Calculated properties

The band of the O-H stretch of OH bonded to Hf (one mode per cell) at the reacting site before the step O-H* + MoOCl4 → O-MoOCl3* + HCl on hydroxylated monoclinic HfO2(-111), with 2.3 terminal OH and 2.3 bridging OH per nm² (1.3 nm² cell) was studied in r²SCAN+rVV10 (remark: other bonds also changed, which the equation doesn't show), where its mean length of the stretching bonds equals 0.961 Å and its Cartesian force constant between the bond's two atoms (along the bond) equals 49.7 eV/Å².
An O atom (bonded to 3 In and 1 Ga at 1.97 to 2.20 Å) in non-crystalline In-Ga oxide of metal composition In:Ga = 2:1 (defect-free, melt-quenched sample 8) was studied in r²SCAN with semicore states (remark: such values missed their lab check; a learned potential made the glass), where its quadrupole coupling C_Q of ¹⁷O equals 2.80 MHz.